Simulation summary

According to DFT (r2SCAN), V<sub>Ga</sub>–O<sub>P</sub> in zinc-blende gallium(III) phosphide has an acceptor level (0/1−) above E<sub>v</sub> of 0.35 eV and a double acceptor level (1−/2−) above E<sub>v</sub> of 0.62 eV. According to hybrid DFT (HSE06), S on Zn's site in ZnS in P3m1 (site 1b at 1/3 2/3 0.13) has a double donor level (2+/1+) above E<sub>v</sub> of 0.06 eV, a double donor level (2+/1+) below E<sub>c</sub> of 3.32 eV, a donor level (1+/0) above E<sub>v</sub> of 0.71 eV, a donor level (1+/0) below E<sub>c</sub> of 2.68 eV, an acceptor level (0/1−) above E<sub>v</sub> of 2.00 eV and an acceptor level (0/1−) below E<sub>c</sub> of 1.39 eV.